Simulation summary

- Rh3K2S4 in Fmmm: r2SCAN mean K Bader volume 21.4 Å3, mean Rh Bader volume 18.7 Å3, mean S Bader volume 26.0 Å3
- Mn2OF3 in Pnma: r2SCAN+U mean Mn Bader volume 9.2 Å3, mean O Bader volume 15.7 Å3, mean F Bader volume 14.8 Å3
- PuFrO4 in P4/mmm: r2SCAN+U mean Fr Bader volume 38.2 Å3, mean Pu Bader volume 13.2 Å3, mean O Bader volume 15.6 Å3
- SnFeNb6 in Pm-3: r2SCAN mean Nb Bader volume 17.2 Å3, mean Fe Bader volume 16.2 Å3, mean Sn Bader volume 22.0 Å3